First-principles data

With r2SCAN+U, we obtain for a (1-11) slab of Sn<sub>2</sub>FeMgO<sub>6</sub> (No. 1) (O termination above 2 O, from the bulk band edges) an IP of 5.97 eV.
With r2SCAN+rVV10, we obtain for a (110) slab of C<sub>10</sub>H<sub>12</sub>Br<sub>4</sub>N<sub>2</sub>Pb (No. 12) (PbBr<sub>2</sub> termination above 2 H, from the bulk band edges) an IP of 5.92 eV.
Calculations on the (010) surface of Sr3CaO4 (Cmmm) (ending in Sr2O2 over SrCaO2, from the bulk band edges) with HSE06 yield an IP of 4.26 eV.
Calculations on the (100) surface of Ba4Si2Te5Se3 (P1) (ending in half a plane of Se over Ba2SiTe2, from the bulk band edges) with HSE06 yield an IP of 5.57 eV.
Calculations on a (101) slab of Rb<sub>2</sub>C<sub>6</sub>O<sub>4</sub>Br<sub>2</sub>·2H<sub>2</sub>O (No. 14) (Br termination above half a plane of H and O, from the bulk band edges) with r2SCAN+rVV10 yield an IP of 5.08 eV.
Calculations on a (10-14) slab of Cd<sub>2</sub>HgO<sub>3</sub> (No. 166) (O termination above Cd, from the bulk band edges) with HSE06 yield an IP of 5.95 eV.
With r2SCAN, we obtain for the (010) surface of RbO3 (P21/c) (ending in O over O and Rb2O2, from the bulk band edges) an IP of 5.30 eV.
Calculations on the (110) surface of K2GeAs2 (Ibam) (ending in K over As, from the bulk band edges) with r2SCAN+rVV10 yield an IP of 2.26 eV.
Calculations on a (001) slab of ZnLu<sub>2</sub>O<sub>4</sub> (No. 12) (O termination above Lu, from the bulk band edges) with r2SCAN yield an IP of 6.38 eV.
Calculations on a (10-17) slab of NbNaN<sub>2</sub> (No. 166) (half a plane of Na termination above N, from the bulk band edges) with r2SCAN yield an IP of 3.27 eV.
With r2SCAN, we obtain for a (100) slab of Sr<sub>2</sub>BN<sub>2</sub>F (No. 62) (Sr termination above F, from the bulk band edges) an IP of 3.00 eV.
Calculations on a (010) slab of Ag<sub>3</sub>SiF<sub>7</sub> (No. 8) (Ag termination above 2 F, from the bulk band edges) with HSE06 yield an IP of 8.63 eV.
With HSE06, we obtain for a (100) slab of BaKAsO<sub>4</sub> (No. 62) (Ba (out of BaO) termination above O (out of BaO), K, O, 2 O, As, As, 2 O, O, K, BaO, BaO and K, from the bulk band edges) an IP of 5.53 eV.
With HSE06, we obtain for the (210) surface of pyrite-type MgTe2 (Pa-3) (ending in half a plane of Mg over Te, from the bulk band edges) an IP of 5.63 eV.
With r2SCAN+rVV10, we obtain for a (10-11) slab of As<sub>2</sub>Se<sub>3</sub> (No. 164) (As termination above 3 Se, from the bulk band edges) an IP of 5.05 eV.
With r2SCAN, we obtain for the (130) surface of Mg3V2O8 (Cmce) (ending in O (out of MgO2) over MgO (out of MgVO), half a plane of O, V (out of MgVO), O, MgO (out of MgO2) and O, from the bulk band edges) an IP of 8.67 eV.